DFT results

With PW91, we obtain for a 2D form of MoSSe a theoretical smallest direct gap of 1.537 eV.
With DFT-PBE, we obtain for wurtzite CdSe in P63mc, no. 186 (remark: without LO-TO splitting) a highest-frequency Γ mode without LO–TO splitting of 175 cm^-1.
With SevenNet-l3i5 (machine-learned potential), we obtain for trigonal NiPd in P-3m1, no. 164 a lowest zone-center optical phonon frequency (negative if imaginary) of 38.95 cm^-1.
With DFT-r2SCAN, we obtain for a sheet of In2BiSbSe3Te3 (remark: doubtful) an ionization energy of 5.92 eV.
With RPBE, we obtain for cubic Ta3HfC4 in Pm-3m, no. 221 (at 2.5 GPa) (remark: doubtful) a near-Fermi-level density of states (DOS, window half-width ≈ 0.2 eV) of 0.287 states/eV per atom.
With PW91, we obtain for rhombohedral HgPbSe2 in R-3m, no. 166 (remark: doubtful) a near-Fermi-level density of states (DOS, window half-width ≈ 0.2 eV) of 0.164 states/eV per atom.
With DFT-r2SCAN, we obtain for orthorhombic TaTi2HfSi4 in Pmmm, no. 47 a density ρ of 7.597 g/cm³, a nearest-neighbor distance averaged over all atoms of 2.615 Å, a lattice parameter a of 3.651 Å, a b-axis lattice constant of 4.494 Å, a c lattice constant of 7.560 Å and a mean bond length between the Ta site and its 12 nearest neighbours of 2.804 Å.
Calculations on CuPt-ordered GaP0.5As0.5 in R3m, no. 160 (biaxially strained by +1.5% in the (0001) plane) with DFT-PBE yield a hole conductivity effective mass (directional harmonic mean) of 0.102 m0, a strain energy of 4.687 meV/atom and a mean in-plane stress σ∥ (positive = tensile) of 2.298 GPa.
Calculations on trigonal ordered Ga0.5Al0.5N in P3m1, no. 156 (biaxially strained by -1.5% in the (0001) plane) with PET-MAD-S 1.6 (machine-learned potential) yield a volume per atom of 10.7 Å³/atom.
With SevenNet-l3i5 (machine-learned potential), we obtain for trigonal PtCo10Fe3 in P3m1, no. 156 (remark: without LO-TO splitting) a highest-frequency Γ mode without LO–TO splitting of 382 cm^-1.
With DFT (LDA), we obtain for tetragonal Ni6FeMn in P4/mmm, no. 123 (biaxially strained by -1.2% in the (001) plane) a theoretical E_gap of 0.00 eV.
Calculations on orthorhombic Zr4CN3 in Cmmm, no. 65 (biaxially strained by +0.75% in the (001) plane) with DFT-PBE yield a near-Fermi-level density of states (DOS, window half-width ≈ 0.2 eV) of 0.290 states/eV per atom, a strain energy of 2.003 meV/atom and a mean in-plane stress σ∥ (positive = tensile) of 3.595 GPa.
With AM05, we obtain for Ca2RuTaO6 in I4/m a net spin moment of 0.10 μB/atom.
With DFT-PBEsol, we obtain for monoclinic CrMo3CN3 in Pm, no. 6 (at 6 GPa) a longest Mo bond length in the first coordination shell of 2.173 Å and a volume change of -1.543 %.
With DFT-PBE, we obtain for bct Sn in I4/mmm a near-Fermi-level density of states (DOS, window half-width ≈ 0.4 eV) of 0.536 states/eV per atom.
Calculations on a sheet of SnPt2Se6 with DFT-PBE yield an electron affinity (EA) of 4.44 eV.
With LAK, we obtain for rhombohedral Zn4SnS3Se2 in R3m, no. 160 an electron band mass of 0.87 m0.
Calculations on tetragonal HfBa2O4 in I4/mmm, no. 139 with DFT-PBE yield a K0 of 109 GPa.
With DFT-PBEsol, we obtain for rhombohedral Sc2BiTiO6 in R3, no. 146 (remark: doubtful) a c lattice constant of 14.31 Å.
Calculations on Na3MnCPO7 in P21/m (-1% uniaxial strain along [001]) with PBE+U yield a largest single-site spin moment (m_max) of 4.636 μB.
With PW91, we obtain for monoclinic TiWHf2O8 in Pm, no. 6 (-2.4% equibiaxial strain in (001), other strain components zero) a net spin moment of 0.00 μB/atom.
Calculations on ZrTiSn2Se8 in P2/m with vdW-DF-cx yield a formation energy per atom of -0.80 eV atom⁻¹.
Calculations on trigonal ordered In0.25Ga0.75Se in P3m1, no. 156 with DFT (LDA) yield an electron band mass of 0.09 m0.
Calculations on α-CsCl in Pm-3m (-0.75% biaxial strain in the (110) plane) with DFT-PBE yield a strain energy of 0.450 meV/atom and a mean in-plane stress σ∥ (positive = tensile) of -0.206 GPa.